Computed values

compound  system  functional  remark  ⁷¹Ga C_Q [MHz]
amorphous InGaZnO4 of low density (4.75 g/cm³)  Ga atom (bonded to 4 O at 1.82 to 1.88 Å) (the 3rd highest in coupling of 3 such), defect-free, quenched sample 2  LAK on r2SCAN geometries  such values missed their lab check; a learned potential made the glass  -9.0